compound & symmetry & system & functional & remark & result \\
\hline
1T-PdTe2 & - & I substitutional on Te, doped with 5.56% iodine & PBEsol & - & mean density of states in a window of roughly ±0.4 eV centred on EF 0.487 states/eV per atom \\
NbPd14Zn & P4/mmm, #123 & - & HSE06 & doubtful: the average over energy may be far from the value at the Fermi level itself, and can even change the other way & mean density of states in a window of roughly ±0.4 eV centred on EF 0.605 states/eV per atom \\
MnFeAu4Zn2 & P4/mmm, #123 & - & MS2 & - & mean density of states in a window of roughly ±0.4 eV centred on EF 0.427 states/eV per atom; spin polarisation near the Fermi level -33.87 %; highest spin magnetic moment among all atomic sites 3.859 μB \\
La3ZnN & R-3c, #167 & - & PBEsol & - & mean density of states in a window of roughly ±0.4 eV centred on EF 0.730 states/eV per atom \\
Sn3Pb & I-42d, #122 & - & PBEsol & - & mean density of states in a window of roughly ±0.4 eV centred on EF 0.512 states/eV per atom; highest zone-center phonon frequency of the computed cell 137.5 cm⁻¹; ΔE_mix vs. I41/amd Sn and I41/amd Pb 8.008 meV atom⁻¹ \\
MoReS3Se & Pmm2, #25 & - & r2SCAN & - & mean density of states in a window of roughly ±0.4 eV centred on EF 0.476 states/eV per atom \\
Ba5Rh2Au & Fmmm, #69 & neutral Rh self-interstitial, 32-site supercell & HSE06 & - & mean density of states in a window of roughly ±0.4 eV centred on EF 0.513 states/eV per atom \\
MgLa2Al7 & P-4m2, #115 & Pb substitutional on Al (site 2 of 5), 1 in every 28 substituted & MS1 & - & mean density of states in a window of roughly ±0.4 eV centred on EF 0.446 states/eV per atom \\
Ti2Ir9Co & P4/mmm & - & r2SCAN & not the ground state & mean density of states in a window of roughly ±0.4 eV centred on EF 0.749 states/eV per atom; spin polarisation near the Fermi level 2.24 %; highest spin magnetic moment among all atomic sites 2.025 μB \\
LaCr2Si2C & P4/mmm & neutral O interstitial, 24-atom cell & r2SCAN & doubtful: the cells may be in different spin or electronic states, so their differences needn't come from the stated change & mean density of states in a window of roughly ±0.4 eV centred on EF 0.449 states/eV per atom \\
La4GaSn3 & Pmm2, #25 & Pb substitutional on Ga, 1 in every 4 substituted & HSE06 & - & mean density of states in a window of roughly ±0.4 eV centred on EF 0.632 states/eV per atom \\
Pt2Cu & C2/m, #12 & - & PBEsol & - & mean density of states in a window of roughly ±0.4 eV centred on EF 0.849 states/eV per atom \\
W2Mo2Ir3Pt & Pmm2, #25 & neutral Mo vacancy, 32-site supercell & PBEsol & - & mean density of states in a window of roughly ±0.4 eV centred on EF 0.697 states/eV per atom \\
Ba2IrO4 & I4/mmm & neutral Ir vacancy, 35-atom cell & rSCAN & - & mean density of states in a window of roughly ±0.4 eV centred on EF 0.578 states/eV per atom \\
Ca3IrSn3 & C2/m & - & PBEsol & - & mean density of states in a window of roughly ±0.4 eV centred on EF 0.446 states/eV per atom \\
Nb3CN2 & P-6m2, #187 & neutral Nb vacancy (site 3 of 3), 48-site supercell & TM & - & mean density of states in a window of roughly ±0.4 eV centred on EF 0.368 states/eV per atom \\